Computed values

According to SG4, MgY2Zn2Cd2 [P-1, No. 2] (ordered, space group P-1, 43% unlike pairs) (remark: doubtful: it includes the strain energy of another functional's geometry) has an energy of formation of -0.3 eV/atom.

According to vdW-DF-cx, BaAu3Ni2 [P6/mmm, No. 191] has an energy of formation of -0.2 eV/atom.

According to PBE+U, EuNi5AsP2 [Cmcm, No. 63] has an energy of formation of -0.7 eV/atom.

According to PET-OMat-S (machine-learned potential), Ta2NbN3 [P-6, No. 174] has an energy of formation of -1.1 eV/atom.

At the DFT-PBEsol level, TiMo5Ir2 [P-4m2, No. 115] shows an energy of formation of -0.2 eV/atom.

At the BEEF-vdW level, Ti5NbIr6 [Immm, No. 71] shows an energy of formation of -0.8 eV/atom.

At the r2SCAN+SOC level, Ba4In [I4/m, No. 87] shows an energy of formation of -0.3 eV/atom.

According to DFT-PBEsol, Y4HfRh5 [P4/mmm, No. 123] has an energy of formation of -0.8 eV/atom.

According to PET-OMat-S (machine-learned potential), CoAu2CuGe2 [Immm] has an energy of formation of 0.0 eV/atom.

According to hybrid DFT (HSE06), Sc5AsS4 [Immm, No. 71] has an energy of formation of -2.0 eV/atom.

At the PET-OMAD-S+D3(BJ) (machine-learned potential) level, K5AuCl4 [C2/m, No. 12] shows an energy of formation of -1.7 eV/atom.

At the DFT-PBEsol level, GaNbCN [P-6m2] shows an energy of formation of -0.2 eV/atom.

According to DFT (r2SCAN), Cd2Pb3O8 [C2/m, No. 12] has an energy of formation of -1.1 eV/atom.

According to rVV10, C4H12F2CuN20 [P4nc, No. 104] has an energy of formation of -0.1 eV/atom.

At the MACE-MPA-0 (machine-learned potential) level, Hf3Ir [Pm-3n] shows an energy of formation of -0.4 eV/atom.

According to SevenNet-0 (machine-learned potential), NaCuMnSe2 [Cm, No. 8] has an energy of formation of -0.6 eV/atom.